{"formula": "non-crystalline Ga-Zn oxide of metal composition Ga:Zn = 2:1", "case": "Zn atom (with a share of the trapped electrons; neighbours O at 1.92 and 2.06 Å; nearest metal Zn at 2.42 Å; 1.62 Å from the defect) at an O vacancy (charge 0; the missing O was bonded to 2 Ga and 2 Zn; nearest metals Zn at 1.6 Å, Zn at 1.6 Å, Ga at 1.9 Å, Ga at 2.5 Å and Ga at 3.5 Å)", "xc": "DFT-r2SCAN", "remark": "such values missed their lab check; a learned potential made the glass", "nuclear quadrupole coupling constant C_Q of ⁶⁷Zn [MHz]": 41.8, "quadrupolar asymmetry": 0.56}
{"formula": "interstitial O near the interface of amorphous HfO2 on amorphous InGaZnO4", "case": "4.5 Å into the amorphous InGaZnO4 from interface 2, bonded to 2 O at charge +2, bonded to 1 In + 2 Zn at charge -2", "xc": "DFT-HSE06", "remark": "one site in one model; the glass itself may hold the carrier; the defect moves or rebonds away from this site; not converged with the cell's size; its depth differs with its charge; this method missed its lab check; includes rebonding", "configuration coordinate displacement ΔQ for the 0/-2 transition [amu^½ Å]": 21.6}
{"formula": "amorphous SiO₂ with an areal fluorine density of 4.1 atoms/nm²", "case": "etch step (*O)3SiF + ClF3(g) → (*O)2SiF2 + *OClF2 (ClF3 breaking the Si-O back bond), at the silicon atom that originally has one 1.56 Å Si-F bond and 1.61, 1.62 and 1.64 Å Si-O bonds, losing the 1.64 Å bond, 1.45 nm² per cell", "xc": "HSE06-D3(BJ)//r2SCAN+rVV10", "remark": "not checked against measurements; one patch of a glass that a learned potential made; one site of one small amorphous model; the surface is metastable, as it has a lower form", "E_ads of the reactant (negative if bound) [eV]": -0.38, "product energy minus the sum of the isolated reactant energies [eV]": -1.20, "reaction energy at the most favourable site found (product relative to separated reactants) [eV]": -1.87}
{"formula": "IrO₂", "sg": "P4₂/mnm", "case": "oxygen-site indium (In_{O})", "xc": "RPBE on r2SCAN geometries", "remark": "not checked against measurements", "In impurity formation energy, referenced to bulk In and O₂ [eV]": 5.52}
{"formula": "InP(110) (clean surface)", "case": "Si atom (bonded to 3 C and Cl) of intact adsorbed SiMe3Cl, areal coverage of 0.68 per square nanometer", "xc": "r2SCAN ΔSCF on r2SCAN+rVV10 geometries", "remark": "not checked against measurements", "Si 2p3/2 binding energy minus that of Si bonded to 3 C and one Cl in Si(CH3)3Cl gas [eV]": -0.28, "initial-state Si 2p3/2 binding energy shift vs. Si bonded to 3 C and Cl in gas-phase SiMe3Cl [eV]": 1.06, "ΔEFS, final-state part of the Si 2p3/2 CLS referenced to Si bound to 3 C and Cl in gaseous (CH3)3SiCl [eV]": -1.34}
{"formula": "a Si dangling bond (backed by two O and one Si) near the interface of SiO2 on Si0.75Ge0.25(110) strained to Si", "case": "1.4 Å into the amorphous SiO2 from interface 1, total charge 0, reaction: Si-H + HCl → Si-Cl + H2", "xc": "r2SCAN+rVV10 + transition-state theory with a kT/h prefactor", "remark": "one path at one site in one model; the products have a lower arrangement; not checked against measurements", "log10 kr (s⁻¹, ZPE-corrected, T = 125 °C)": -7.6, "log10 kr (s⁻¹, ZPE-corrected, T = 400 °C)": 1.0}
{"formula": "Si", "sg": "P6₃/mmc", "case": "hexagonal-diamond structure, in shear on (10-10) along [-12-10], other stresses relaxed", "xc": "DFT-r2SCAN", "minimum eigenvalue of the acoustic tensor at 21% shear strain [GPa]": 10.7}
{"formula": "NbC", "sg": "Fm-3m", "case": "O trapped at a vacancy of Nb, O next to 5 Nb, host C displaced off the lattice sites", "xc": "RPBE on rescaled r2SCAN geometries", "remark": "not checked against measurements", "interstitial O–vacancy binding energy without zero-point correction (positive = attractive) [eV]": 3.77, "zero-point-corrected vacancy binding energy E_bind of interstitial O (ZPE from r2SCAN, positive when binding is favorable) [eV]": 3.76}